When the gas-phase dissociative ionization e⁻ + TeMeBr → TeMe + Br⁺ + 2 e⁻ is calculated with r2SCAN-D4//ωB97X-D3(BJ) (remark: not checked against measurements), the thermochemical threshold energy at 0 K is 14.01 eV.
We ran CCSD(T)//ωB97X-D3(BJ) on the gas-phase reaction e + SnCl<sub>3</sub>Br → SnCl<sub>2</sub>Br + Cl⁺ + 2e (remark: not checked against measurements) and found that its thermochemical threshold energy at 0 K is 16.46 eV.